DFT results

Calculations on BaAl₂As₂O₇ (#155) with r2SCAN yield a bulk over shear modulus of 2.71, a longitudinal sound speed of 5.20 km/s, a transverse sound speed of 2.58 km/s, a mean sound speed of 2.90 km/s, a Debye temperature of 340 K and a minimum lattice thermal conductivity of 0.89 W/(m K).